{"formula": "Pt2Se8SnTi", "sg": "No. 8", "case": "isolated sheet, 1 ML", "xc": "r2SCAN+D3(BJ)", "cleavage energy E_cl [J/m^2]": 0.35}
{"formula": "kesterite-type Cu2GeTe4Zn", "case": "Cl_{Te} defect, 1-in-16 replacement", "xc": "PBEsol", "ΔE_sub [eV]": -0.30}
{"formula": "AlBPSb", "sg": "No. 156", "xc": "PBEsol", "elastic stiffness coefficient c44 [GPa]": 40.97, "Poisson's ratio ν_H in the Hill approximation": 0.237, "speed of sound (longitudinal, polycrystalline) [km/s]": 6.417, "transverse elastic wave velocity in the polycrystal [km/s]": 3.766, "Debye temperature from elastic wave velocities [K]": 463.1}
{"formula": "Ba9Ge4O", "sg": "No. 12", "case": "neutral Vac_{Ba} defect (14-fold site), 28-atom supercell", "xc": "PBEsol", "remark": "doubtful: it relaxed to a cell whose proportions differ from the given one's by over 8%", "DOS within ~0.4 eV of E_F [states/eV per atom]": 0.687}
{"formula": "Ba3Fe2SnO9", "sg": "P4/mmm", "case": "neutral O vacancy (site 4 of 4), 30-atom cell", "xc": "HSE06", "DOS within ~0.4 eV of E_F [states/eV per atom]": 0.002, "net spin magnetic moment per cell [Bohr magnetons]": 18, "max. atomic spin moment m_s [Bohr magnetons]": 4.048}
{"formula": "LaPdIn4", "sg": "Cmcm", "case": "(110) surface, 8.8 Å film", "xc": "r2SCAN", "average nearest-neighbor distance ⟨d_NN⟩ [Å]": 2.850, "slab thickness between the outermost nuclei [Å]": 8.049, "separation of the closest pair of atoms [Å]": 2.682}
{"formula": "Si8Ta5Ti3", "sg": "No. 8", "xc": "PBEsol", "atomic volume [Å3/atom]": 14.8}
{"formula": "NiTe", "sg": "No. 160", "xc": "HSE06+D3(BJ)", "computed E_g [eV]": 0.00}
{"formula": "AlIrRuZr", "sg": "No. 216", "case": "(110) face, thickness t = 4.4 Å", "xc": "HSEsol", "remark": "doubtful", "workfunction [eV]": 4.29}
{"formula": "Al2CoCu", "sg": "No. 225", "xc": "PBEsol", "elastic stiffness coefficient c44 [GPa]": 120.3, "Poisson's ratio ν_H in the Hill approximation": 0.310, "speed of sound (longitudinal, polycrystalline) [km/s]": 6.472, "transverse elastic wave velocity in the polycrystal [km/s]": 3.394, "Debye temperature from elastic wave velocities [K]": 493.1}
{"formula": "IrO6Sc2", "sg": "No. 136", "case": "neutral Vac_{O} defect (site 1 of 2), 36-atom supercell, elemental reference states", "xc": "SevenNet-l3i5 (machine-learned potential)", "defect formation energy [eV]": 2.18}
{"formula": "CGe3Si4", "sg": "No. 121", "case": "N_{C} defect, 1-in-8 replacement", "xc": "r2SCAN", "remark": "doubtful", "ΔE_sub [eV]": 0.01}
{"formula": "Ni4Pd4Rh", "case": "thin (100)-oriented layer, around 8 Å in thickness, indices relative to the ordered structure's axes, outermost Ni exchanged for Pt", "xc": "r2SCAN", "net spin moment [μB/atom]": 0.66}
{"formula": "Ag2CuSn", "sg": "No. 59", "xc": "r2SCAN", "a [Å]": 4.658, "b lattice parameter [Å]": 5.727, "unit cell dimension c [Å]": 5.191}
{"formula": "Bi2CaO4", "sg": "No. 12", "case": "(001) face, thickness t = 18.3 Å", "xc": "PBEsol+D3(BJ)", "computed E_g [eV]": 1.97}
{"formula": "AsCu3S3Se", "sg": "No. 8", "xc": "PBEsol", "DOS within ~0.4 eV of E_F [states/eV per atom]": 0.319}
{"formula": "Mo", "sg": "No. 223", "case": "(001) face, thickness t = 10.6 Å", "xc": "HSE06", "DOS within ~0.2 eV of E_F [states/eV per atom]": 0.633}
{"formula": "ordered Al0.375In0.375Ga0.25P0.25As0.75", "sg": "No. 8", "xc": "PBEsol", "conduction-band effective mass [m_0]": 0.06}
{"formula": "RhSbS3", "case": "Ni substituting for Rh in a sheet, 1 in 8", "xc": "optPBE-vdW", "workfunction [eV]": 5.40}
{"formula": "PdV", "sg": "No. 62", "xc": "PBEsol+DMFT", "computed E_g [eV]": 0.00}
{"formula": "Zr2InC", "sg": "R-3m", "case": "neutral B interstitial, 52-atom cell, from the pure elements", "xc": "r2SCAN+SOC", "defect formation energy [eV]": 1.29}
{"formula": "ordered Hf0.5Ti0.5B2", "sg": "No. 119", "xc": "SevenNet-0+D3(BJ) (machine-learned potential)", "K_0 [GPa]": 270}
{"formula": "AuCuGa2La", "sg": "No. 129", "case": "(110) face, thickness t = 6.5 Å", "xc": "SOGGA", "workfunction [eV]": 3.75}
{"formula": "Ti4IrCu", "sg": "P4/mmm", "xc": "HSE06", "remark": "doubtful: it includes the strain energy of another functional's geometry", "E_f [eV per atom]": -0.46}
{"formula": "BiGaO3", "sg": "No. 14", "xc": "PBEsol", "computed widest gap in the density of states around E_F [eV]": 3.145, "computed electronic gap between occupied and empty levels [eV]": 3.145}
{"formula": "CrN5Nb4", "sg": "No. 87", "case": "(001) face, thickness t = 6.5 Å", "xc": "PBEsol+DMFT", "maximum dynamically screened moment of a d shell in the paramagnetic state [Bohr magnetons]": 3.509, "largest instantaneous d-shell moment m_inst [Bohr magnetons]": 3.666}
{"formula": "MnRu2Ta3", "case": "thin (110)-oriented layer, thickness ~9 Å, Fe replacing the outermost Mn atoms", "xc": "TASK", "workfunction [eV]": 4.32}
{"formula": "Pt6Te7I", "sg": "Pm", "case": "middle pair", "xc": "PBEsol", "DOS within ~0.4 eV of E_F [states/eV per atom]": 0.389, "E_int of the pair (< 0 for attraction) [eV]": 0.015}
{"formula": "Fe2Co2PtNi7", "sg": "P4/mmm", "xc": "r2SCAN", "DOS within ~0.4 eV of E_F [states/eV per atom]": 0.824, "spin polarization P close to the Fermi level [%]": -63.41, "max. atomic spin moment m_s [Bohr magnetons]": 3.091}
{"formula": "ordered Sn0.3125Ge0.375Si0.3125", "sg": "No. 1", "case": "As_{Ge} defect (site 5 of 6), 1-in-12 replacement", "xc": "TM", "remark": "doubtful: it includes the strain energy of another functional's geometry", "ΔE_sub [eV]": 0.31}
{"formula": "Ca3MnGa3Ge2", "case": "(10-10) film, about 12 Å thick (on the ordered crystal's own axes), with Mg for the outermost Ca", "xc": "PBEsol+DMFT", "maximum dynamically screened moment of a d shell in the paramagnetic state [Bohr magnetons]": 3.162, "largest instantaneous d-shell moment m_inst [Bohr magnetons]": 3.357}
{"formula": "AsCd4P2Rb", "sg": "No. 166", "case": "neutral Vac_{P} defect, 32-atom supercell, elemental reference states", "xc": "r2SCAN", "defect formation energy [eV]": 1.81}